Computed values

formula & system & method & remark & result \\
\hline
Hf atom occupying an Mo site in amorphous MoN & mean over sites & PBEsol on r²SCAN geometries & not checked against measurements; a learned potential made the glass; some hops don't start from their lowest state; sites were chosen for an easy hop of the host's atom & barrier to hop into a neighbouring Mo vacancy 0.73 eV \\
B on Mo's site in amorphous MoN & mean over sites & PBEsol on r²SCAN geometries & not checked against measurements; a learned potential made the glass; other atoms move most in some hops; some hops don't start from their lowest state; the glass settled further at some sites; sites were chosen for an easy hop of the host's atom & barrier to hop into a neighbouring Mo vacancy 0.61 eV \\
Ge atom occupying an Mo site in amorphous MoN & mean over sites & PBEsol on r²SCAN geometries & not checked against measurements; a learned potential made the glass; other atoms move most in some hops; some hops end in hardly any well; sites were chosen for an easy hop of the host's atom & barrier to hop into a neighbouring Mo vacancy 0.56 eV; activation energy of the vacancy hop relative to Mo's own (barrier difference less binding) -1.37 eV \\